Computed values

* V_O with two trapped H atoms in a-InGaZnO4 quenched at 3 K/ps, averaged over sites: DFT (r2SCAN) (remark: a learned potential made the glass; not checked against measurements; in r2SCAN it would probably ionise first at some sites) lowest E_m for one H jump from metal to metal, charge 0 0.70 eV, minimum elementary-step reaction barrier from two metal-coordinated H to one metal-coordinated H plus a hydroxyl (defect charge 0) 1.29 eV, lowest single-hop energy barrier to association of two cation-bound H atoms into H2 at net charge 0 1.15 eV
* amorphous Ga-Zn oxide (Ga:Zn = 5:1), O atom (of a hydroxyl; neighbours Ga at 1.90 Å (which has 4 O), Ga at 1.93 Å (5 O); H at 0.996 Å; 1.0 Å from the defect) at an O vacancy holding two H (charge +2; as one H on metal and a hydroxyl; the missing O was bonded to 2 Ga and 2 Zn; nearest metals Ga at 1.8 Å, Zn at 2.2 Å, Ga at 2.3 Å, Zn at 2.5 Å and Ga at 3.2 Å): DFT (r2SCAN) (remark: not checked against measurements; a learned potential made the glass; without the cell's charged background, about 0.2 eV higher per unit of positive charge; with the core hole its sign may differ) initial-state contribution to the O 1s binding energy shift from the average over O atoms in the defect-free film 0.41 eV, initial-state ΔBE(O 1s) vs. the same atom without the defect 1.31 eV
* diamond cubic Si (space group Fd-3m), B on Si's site next to Pt on Si's site, charge 0, spin 1/2, about C3v symmetry, nucleus: B with 3 Si at 2.06 to 2.07 Å and 1 Pt at 2.16 Å, part of the defect and with the most spin: hybrid DFT (HSE06) (remark: in a test radical the isotropic part was over 25% off the all-electron value) boron-11 hyperfine tensor eigenvalue closest to zero 7.51 MHz, intermediate-magnitude principal value of the ¹¹B hyperfine tensor 7.51 MHz, principal ¹¹B hyperfine coupling constant with the largest absolute value 57.0 MHz, core polarisation term of the ¹¹B isotropic HFCC -23.1 MHz
* reaction H2* → 2 H* on Mo/Si-terminated tetragonal MoSi2(110): r²SCAN+rVV10//rev-vdW-DF2 (remark: the same calculation in rev-vdW-DF2 missed its lab check) E_TS − E_IS, with the adsorbed reactant as initial state 0.31 eV, E_a,app (from the gas-phase reactant) -0.38 eV
* gaseous Ta(NEt)I3⁻, doublet, anion of: (ethylimido)triiodotantalum: ωB97X-D3(BJ) R_Ta–N 1.763 Å, minimum Ta–I distance between central atom and ligand 2.701 Å, longest centre–ligand distance r_max(Ta–I) 2.715 Å, minimum bond angle θ(I–Ta–I) 96 deg, largest ∠I–Ta–I 116 deg, narrowest I–Ta–N angle 107 deg
* a 5-layer stack of MoS2 in AbA CaC AcA CaC AcA stacking, sites lettered from the bottom, anions in capitals: optB86b-vdW (remark: not checked against measurements) E_v vs. top-surface vacuum level -5.516 eV, CBM energy referenced to the top-surface vacuum level -4.544 eV
* interstitial H in amorphous In-Ga-Zn oxide (In:Ga:Zn = 3:2:1), charge +1, as a hydroxyl whose O is bonded to Ga at 1.92 Å, In at 2.17 Å, In at 2.46 Å, with the next O 1.69 Å from H: DFT (r2SCAN) (remark: a learned potential made the glass; this method's wavenumbers just missed their lab check) O-H stretching frequency in the harmonic approximation 3064 cm-1, length of the O–H bond 0.998 Å, Bader atomic charge of H 0.63 e
* β-Si3N4(0001) with 6.0 NH2 and 6.0 NH per nm², Si atom (in Cl4H2NSi2; bonded to N, Cl and Si, and to N of the surface) of the adsorbed product of the step N-Si(SiCl3)Cl2* + NH3 → N-Si(SiCl3)Cl(NH2)* + HCl (earlier: Si2Cl6 binds at N-H and loses Cl as HCl; SiCl3 = trichlorosilyl), coverage 0.67 per nm²: r²SCAN+rVV10 (remark: the product may have lower forms) internuclear distance of the silicon-nitrogen bond 1.69 Å, internuclear distance of the silicon-chlorine bond 2.09 Å, d(Si–Si) 2.35 Å, Si(adsorbate)-N(surface) bond distance 1.69 Å, vertical offset Δz from the highest non-H atom of the pre-adsorption surface 1.7 Å